PBE+D3(BJ) run on HgSO4 (No. 31), nanosheet, 1 layer finished: ionization energy = 7.37 eV
r²SCAN run on CuAl, (10-10) slab, about 7 Å thick ({211} on the underlying cubic axes), with Ag for the outermost Cu finished: WF = 4.32 eV